Computed values

Formula; Symmetry; Case; Functional; Remark; Result
Ag2RhCa8; C2/m; -; SOGGA; -; density of states within about 0.4 eV of the Fermi level 0.859 states/eV per atom
Zr4AgZn; P4/mmm; neutral Zn-on-Zr antisite (13-fold site), 24-atom cell, from the pure elements; BEEF-vdW; doubtful: it includes the strain energy of another functional's geometry; defect formation energy 0.01 eV
MgY2Zn3; P-3m1; Ti substituting for Y (site 3 of 3), 1 in 12; DFT (r2SCAN); -; density of states within about 0.4 eV of the Fermi level 0.486 states/eV per atom
Al3Ni7(010) surface; C2/m; 3.6 Å film; r2SCAN+rVV10; -; theoretical band gap 0.00 eV
MgIn2Se4; P-42m; neutral In vacancy, 28-atom cell; TASK; -; "net spin moment of the cell 1 μB; largest spin moment on one atom 0.149 μB"
NiTa2O6; P42/mnm; Sb substituting for Ta, 1 in 8; DFT (r2SCAN); -; "theoretical widest gap near the Fermi level 2.399 eV; theoretical gap between filled and empty levels 2.399 eV"
GaScMg(110) surface; F-43m; 9.0 Å film; hybrid DFT (HSE06); -; ionization potential 4.14 eV
NbCo2Ga; Fm-3m; (110) surface, 6.2 Å film; hybrid DFT (HSE06); doubtful; work function 4.49 eV
ordered Mg0.25Cd0.75Te; I-42m; neutral Cd monovacancy (site 2 of 2), 32-atom cell, from the pure elements; PET-OMat-S (machine-learned potential); -; defect formation energy 2.49 eV
AuCl; I41/amd; I substituting for Cl, 25% I; DSH; -; "theoretical widest gap near the Fermi level 4.214 eV; theoretical gap between filled and empty levels 4.214 eV"
Ni2PtCo; P4/mmm; -; SevenNet-0 (machine-learned potential); -; energy of formation -0.04 eV per atom
Al4PtCo2Ru(11-20) surface; R-3m; 4.1 Å film; DFT (r2SCAN); -; "density of states within about 0.2 eV of the Fermi level 0.381 states/eV per atom; spin polarisation near the Fermi level -22.52 %; largest spin moment on one atom 1.561 μB"
Co2Ni; I41/amd; (001) surface, 10.3 Å film; PBEsol+SOC; -; net moment 1.37 μB per atom
Ga2AuMgBa(100) surface; Imm2; 11.1 Å film; DFT (r2SCAN); -; "mean distance to the nearest neighbour 2.816 Å; distance between the film's outermost nuclei 9.043 Å; shortest distance between two atoms 2.621 Å"
Fe5Si; Cmmm; -; PET-OMat-S (machine-learned potential); -; volume 11.2 Å³ per atom
Mg2Ge2Se2STe3; Cm; -; DFT (r2SCAN); doubtful: the cell and its end members may not have kept one structure; energy of mixing from Mg2Ge2Se3Te3 and Mg2Ge2S3Te3 in the Cm structure -4.752 meV/atom
ZrAg3LiSe4; P-43m; -; hybrid DFT (HSE06); -; volume 26.8 Å³ per atom
ordered TiRu2Sn0.5Ge0.5; P4/mmm; -; DFT (r2SCAN); -; "density 9.841 g/cm³; mean distance to the nearest neighbour 2.651 Å; mean distance from Ge to its 8 nearest neighbours 2.636 Å; mean distance from Sn to its 8 nearest neighbours 2.696 Å"
Ga2Cd3GeO8; Cm; neutral O monovacancy (site 2 of 8), 28-atom cell; DD-r2SCANH; -; "theoretical widest gap near the Fermi level 1.976 eV; theoretical gap between filled and empty levels 1.976 eV"
WAlO4; Cmmm; (010) surface, 6.6 Å film; DFT-LDA; doubtful: it includes the strain energy of another functional's geometry; surface energy 1.20 J/m²
Cs3Tl2GaO6; C2/m; -; evGW@r2SCAN; -; theoretical band gap 2.62 eV
Sc2MnGe2; P4/mbm; (100) surface, 13.0 Å film; PBEsol+DMFT; not the ground state; "largest lasting moment of a d shell in the paramagnet 3.669 μB; largest instantaneous moment of a d shell 3.782 μB"
ordered Cs1.5K0.5AgSb; Pm; neutral Sb monovacancy (9-fold site), 32-atom cell; DFT (PBEsol); doubtful: the moment doesn't fit the electron count, so bands are partly filled on this k-mesh; "net spin moment of the cell 0.516 μB; largest spin moment on one atom 0.033 μB"
Nb2MoSe2Te4; P3m1; P substituting for Se (site 2 of 2), 25% P; OFR2; -; density of states within about 0.4 eV of the Fermi level 0.602 states/eV per atom